Simulation summary

harmonic transition-state theory on RPBE//rev-vdW-DF2 predicts that the reaction Ru(C6H6)(chd)* → Ru(chd)* + C6H6* on Ru(10-15) precovered with 5.9 O per nm² (1.69 nm² cell, chd: 1,3-cyclohexadiene) (remark: the layer rearranges into a higher form than its reference, and a lower one may exist; an adsorbate's ring lies on the surface, and has nearly left its metal; the search may have missed a lower arrangement of the layer; may be too fast, as any rise to the separated fragments isn't counted) has a lg(k_fwd/s⁻¹) at 200 °C of 11.7, a lg(k_fwd/s⁻¹) at 300 °C of 11.9 and a lg(k_fwd/s⁻¹) at 400 °C of 12.1.